Calculated properties

DFT (r2SCAN) run on stannite ZnAg₂SiSe₄ in I4̄2m, no. 121 finished: average volume per atom = 24.1 Å3/atom
DFT (r2SCAN) run on Zn₂HgMgTe₄ in Amm2, no. 38 finished: hole effective mass (harmonic mean over directions) = 0.181 mₑ